DFT results

[r2SCAN molecular dynamics] chlorinated monoclinic HfO2(-111), with 2.3 terminal Cl and 6.9 bridging Cl per nm², recoil ejection of O from the surface, kick along the outward normal to the O atom, which has 3 O-Hf bonds to the surface and lies 2.20 Å below the highest atom, 1.31 nm² cell at 0 K (remark: not checked against measurements): estimated asymptotic outward kinetic energy of O for an initial recoil energy of 11.19 eV = 0.31 eV, estimated asymptotic outward kinetic energy of O for an initial recoil energy of 13.22 eV = 2.78 eV